First-principles data

ωB97X-D3(BJ) predicts that gaseous SbCl3(NHMe2)⁻ (doublet, anion of: trichloro(dimethylamine)antimony) has a Hirshfeld partial charge on antimony of 0.27 e, an algebraically smallest Hirshfeld charge of an individual chlorine atom of -0.49 e, a maximum Hirshfeld atomic charge q_max(Cl) of -0.40 e, a summed Hirshfeld atomic charges of the HNMe₂ ligand of 0.03 e, a spin population (Hirshfeld) of the antimony atom of 0.80 and a lowest Hirshfeld spin population (Nα − Nβ) on one Cl atom of 0.05.